Computed values

Q: What does our DFT code (LDA) give for NbN-gated GaN with a 12-monolayer nitride barrier (layer sequence 7×Al, 1×In, 4×Al) and In in channel monolayer 3 at strain ε = +0% (remark: planes in order from the GaN)?
A: The carrier density per unit area is 18.1 10¹²/cm², the buckling height of the least buckled nitride plane is 0.54 Å, the depth of the 2DEG in the channel is 5.49 Å and the intersubband spacing is 0.954 eV.

Task: estimate the VASP (RPBE) result for Au/Pd(111) with an interlayer of Ag.
Answer: d-band center ε_d -3.45 eV, lowest exchange energy E_ex with the second layer 0.10 eV, OH adsorption energy minus the scaling prediction 0.07 eV and ORR overpotential 0.952 V